At the DFT (r2SCAN) level, Sc3Ge4 in Cmcm shows an elastic shear modulus of 58.2 GPa, an elastic modulus (E) of 144 GPa, a transverse contraction ratio of 0.24, a ρ of 5.32 g/cm^3, a B of 90.4 GPa and a universal anisotropy index A^U of 0.15.
According to r2SCAN shifted to the HSE06 gap + SOC, NpO6Pa in I4/mmm, tetragonal has an ordinary refractive index at 589 nm of 2.17 and a c-axis refractive index at 589 nm of 2.11.
At the DFT (r2SCAN) level, HfPdRhSc in F-43m, cubic shows an elastic shear modulus of 40.6 GPa, an elastic modulus (E) of 112 GPa, a transverse contraction ratio of 0.38, a ρ of 10.3 g/cm^3, a B of 155 GPa and a universal anisotropy index A^U of 0.36.
According to r2SCAN+rVV10, AgAuBr6Rb2 in I4/mmm, tetragonal has an E_form of -1.01 eV atom⁻¹.
According to DFT (r2SCAN), NiPSn in P21/c, monoclinic has a 3d-projected electron count per Ni site in the occupied bands of 8.8, a normalized first moment of the occupied Ni 3d projected density of states about EF of -2.76 eV, a 5s-projected electron count per Sn site in the occupied bands of 1.5, a normalized first moment of the occupied Sn 5s projected density of states about EF of -7.10 eV, a 5p-projected electron count per Sn site in the occupied bands of 2.4 and a normalized first moment of the occupied Sn 5p projected density of states about EF of -3.76 eV.
At the DFT (r2SCAN) level, Ca4N4Si in P-1, triclinic shows a bulk-to-shear modulus ratio of 2.26, a longitudinal sound velocity vL of 7.15 km/s, a shear wave velocity of 3.78 km/s, a Debye-averaged speed of sound of 4.22 km/s, a Debye temperature TD of 516 K and a glass limit of κ_lat of 1.4 W/(m·K).
At the DFT (r2SCAN) level, In5Se in C2/m, monoclinic shows a width of the hyperbolic frequency range of 0.00 eV and a mean interband ε″ (800–2500 nm) of 54.
According to DFT (r2SCAN), GaPd3 in Cmcm, orthorhombic has an EFG tensor eigenvalue Vzz for Ga of 4.65 ×10²¹ V/m², an EFG asymmetry parameter η at the Ga site of 0.13, a modulus of the gallium nuclear quadrupole coupling e²Qq/h of 19.2 MHz and a highest pure quadrupole resonance frequency of gallium of 9.65 MHz.
At the DFT (r2SCAN) level, AlRh4 in I4/m, tetragonal shows a nearest-neighbour bond length d(Rh–Al) of 2.66 Å.
At the r2SCAN+U+rVV10 level, V6O5F19 in Cm shows a conduction-band effective mass along the [101] axis of 3.3 m_0.
According to DFT (r2SCAN), MnRhAs2 in P-3m1 has an elastic shear modulus of 47.3 GPa, an elastic modulus (E) of 124 GPa, a transverse contraction ratio of 0.31, a ρ of 7.49 g/cm^3, a B of 108 GPa and a universal anisotropy index A^U of 0.38.
At the DFT (r2SCAN) level, Au3Pd2Sr3 in Cmcm, orthorhombic shows a Fermi-level density of states of 0.33 per eV per atom.